DFT results

At the GGA-PBE level, GaTh [Pnma, no. 62] shows a volume of 25.8 Å³/atom.